Simulation summary

ZrTiCu (space group Imma)
functional: PBEsol+DMFT
largest lasting magnetic moment of any d shell in the paramagnetic regime: 0.346 μB
max. instantaneous d moment: 1.687 μB
quasiparticle mass renormalization: 1.160